Computed values

TiSi2 (space group Cmcm), stoichiometric crystal
functional: RPBE + transition-state theory with r²SCAN vibrations
remark: the same calculation in r2SCAN missed its lab check on diffusion in compounds; leaves out a mechanism that could be faster; a lower path may exist
Arrhenius activation energy at 300 °C of the net-transport (not tracer) diffusivity of Ti (along c): 3.80 eV
log10 of the net-transport (not tracer) diffusivity of Ti in cm²/s at 100 °C (along c): -50.5
log10 of the net-transport (not tracer) diffusivity of Ti in cm²/s at 300 °C (along c): -32.6
log10 of the net-transport (not tracer) diffusivity of Ti in cm²/s at 400 °C (along c): -27.7